Simulation summary

According to r2SCAN on r2SCAN+rVV10 geometries, a surface O atom (bonded to 2 Al, and to Al of the adsorbate; accepting an H bond from O; 0.1 Å above the adsorbate-free surface's top heavy atom) beside the adsorbed product of the step O-H* + AlEt3 → O-AlEt2* + C2H6 on hydroxylated (0001) surface of α-Al₂O₃ with a bridging OH density of 15.3 nm⁻² (adsorbed at an areal density of 0.73/nm²) (remark: the product may have lower forms) has a ground-state q_Bader(O) of -1.65 e and a Bader charge of O with the core hole (hole charge included) of -0.94 e.

At the r2SCAN meta-GGA level, the complex formed by the O vacancy and the H interstitial in bixbyite indium sesquioxide in Ia-3 (charge state +1) (remark: the H fills the vacancy) shows a Bader partial charge q on one oxygen atom lying 3.3 Å from the defect center of -1.28 e, a Bader partial charge q on one oxygen atom lying 3.6 Å from the defect center of -1.28 e and a Bader partial charge q on one oxygen atom lying 3.7 Å from the defect center of -1.28 e.

At the r2SCAN on r2SCAN+rVV10 geometries level, a surface O atom (bonded to 2 H and Hf; donating an H bond to O; 0.2 Å above the adsorbate-free surface's top heavy atom) beside intact adsorbed Mo(CO)6 on hydroxylated monoclinic HfO₂(-111) surface (2.3 terminal OH/nm², 2.3 bridging OH/nm²) (adsorbed at an areal density of 0.76/nm²) (remark: a bond of the surface opens) shows a ground-state q_Bader(O) of -1.31 e and a Bader charge of O with the core hole (hole charge included) of -0.90 e.

At the r2SCAN on r2SCAN+rVV10 geometries level, a surface O atom (bonded to Si, and to Si of the adsorbate; accepting an H bond from O; 0.4 Å below the adsorbate-free surface's top heavy atom) beside the adsorbed product of the step O-SiPh(OMe)2* + H2O → O-SiPh(OH)(OMe)* + MeOH (earlier: SiPh(OMe)3 binds at O-H and loses OMe as MeOH) on amorphous SiO2 with 4.1 OH per nm² (coverage 0.69 per nm²) (remark: one small patch, and a learned potential made the glass; the surface is metastable, as it has a lower form; the product may have lower forms) shows a ground-state q_Bader(O) of -1.62 e and a Bader charge of O with the core hole (hole charge included) of -0.92 e.

According to r2SCAN meta-GGA, an added O atom (bonded to 4 Ti at 1.90 to 1.91 Å; 3.2 Å into the electrode from the electrode's outer plane) at interstitial O (3.2 Å into the electrode from the electrode's outer plane) in a stack of amorphous Al2O3 between TiN(001) electrodes with 5.2 more O per nm² (remark: one small model of the interface; the stack has a lower, rebuilt form) has a q_Bader(O) in the ground state of -1.15 e.

At the r2SCAN meta-GGA level, the complex formed by F replacing O and the Sn vacancy in cassiterite (tin(IV) oxide) (charge -3, atom: O with 2 Sn at 1.92 to 1.95 Å, 2.2 Å from the defect) shows an O Bader charge q (ground state) of -1.24 e and a shift in the QTAIM atomic charge of O from its value in the defect-free crystal of 0.05 e.

According to r2SCAN on r2SCAN+rVV10 geometries, an O atom (bonded to C, and to Ru of the surface) of intact adsorbed MeCHO on O(2×2)/Ru(0001) surface with hcp-site O at 1/4 ML coverage (adsorbed at an areal density of 0.99/nm²) has a ground-state q_Bader(O) of -1.14 e, a Bader charge of O with the core hole (hole charge included) of -0.75 e and a core-hole-induced increase in the adsorbate's Bader electron count (overestimates CT) of 0.82.

At the r2SCAN meta-GGA level, Y replacing Ga in monoclinic InGaZnO₄ (indium gallium zinc oxide) in P2/m (Ga and Zn ordered in rows, charge 0, atom: O with 1 Ga at 1.86 Å, 2 Zn at 1.95 to 2.29 Å and 1 Y at 2.14 Å, 2.1 Å from the defect) shows an O Bader charge q (ground state) of -1.33 e and a shift in the QTAIM atomic charge of O from its value in the defect-free crystal of -0.03 e.

At the r2SCAN on r2SCAN+rVV10 geometries level, a surface O atom (bonded to 3 La; 2.8 Å below the surface's top heavy atom; one of 2 alike) of fluorinated hexagonal La2O3(0001), with 15.0 F per nm² (remark: one of several forms of this termination; the surface is metastable, as it has a lower form) shows a ground-state q_Bader(O) of -1.36 e.

According to r2SCAN meta-GGA, the complex formed by the Si vacancy and the H interstitial in hafnon (hafnium(IV) silicate) (charge -3, atom: O with 1 H at 0.98 Å and 2 Hf at 2.04 to 2.16 Å, 1.0 Å from the defect) has an O Bader charge q (ground state) of -1.33 e and a shift in the QTAIM atomic charge of O from its value in the defect-free crystal of 0.15 e.

At the r2SCAN on r2SCAN+rVV10 geometries level, an O atom (bonded to C, and to Rh of the surface; accepting an H bond from O) of intact adsorbed hexafluoroacetylacetone (enol) on bare Rh(111) (coverage 1.01 per nm²) shows a ground-state q_Bader(O) of -1.06 e, a Bader charge of O with the core hole (hole charge included) of -0.70 e and a core-hole-induced increase in the adsorbate's Bader electron count (overestimates CT) of 0.73.

According to r2SCAN meta-GGA, C on O's site next to Mg on Zr's site in monoclinic ZrO2 in P21/c (charge +2, on the O site with 3 Zr at 2.05 to 2.16 Å) has a Bader partial charge q on one oxygen atom lying 4.0 Å from the defect center of -1.31 e, a Bader partial charge q on one zirconium atom lying 4.1 Å from the defect center of 2.66 e and a Bader partial charge q on one oxygen atom lying 4.1 Å from the defect center of -1.35 e.

At the r2SCAN meta-GGA level, the complex formed by In replacing Zn and the Zn vacancy in zincite (zinc monoxide) (charge -1, atom: O with 3 Zn at 1.88 to 1.89 Å, 2.1 Å from the defect) shows an O Bader charge q (ground state) of -1.24 e and a shift in the QTAIM atomic charge of O from its value in the defect-free crystal of 0.03 e.

At the r2SCAN on r2SCAN+rVV10 geometries level, an O atom (in OH; bonded to H, and to Si of the surface; one of 2 alike) of reacted H2O2 (split into 2 × OH (on Si)) on (111) face of silicon whose topmost atoms each carry a single hydrogen atom (adsorbed at an areal density of 0.87/nm²) (remark: other products may be lower) shows a ground-state q_Bader(O) of -1.44 e, a Bader charge of O with the core hole (hole charge included) of -0.90 e, a core-hole-induced increase in the adsorbate's Bader electron count (overestimates CT) of 0.21 and a difference between the highest and lowest initial-state O 1s shifts of like atoms of 0.25 eV.

According to r2SCAN meta-GGA, C replacing O in periclase (magnesium monoxide) (charge state +4) has a mean Bader charge on 3 O atoms at 2.0 Å from the defect centre of -1.37 e, a mean Bader charge on 3 Mg atoms at 2.1 Å from the defect centre of 1.64 e, a mean Bader charge on 3 Mg atoms at 2.9 Å from the defect centre of 1.65 e, a mean Bader charge on 2 O atoms at 3.1 Å from the defect centre of -1.66 e, a Bader partial charge q on one magnesium atom lying 3.1 Å from the defect center of 1.65 e and a mean Bader charge on 2 O atoms at 3.6 Å from the defect centre of -1.66 e.

According to r2SCAN on r2SCAN+rVV10 geometries, an O atom (bonded to H and C, and to Ir of the surface; donating an H bond to O) of intact adsorbed MeOH on Ir(111) with a quarter monolayer of O adsorbed at fcc hollows in a (2×2) pattern (adsorbed at an areal density of 0.98/nm²) has a ground-state q_Bader(O) of -1.16 e, a Bader charge of O with the core hole (hole charge included) of -0.77 e and a core-hole-induced increase in the adsorbate's Bader electron count (overestimates CT) of 0.33.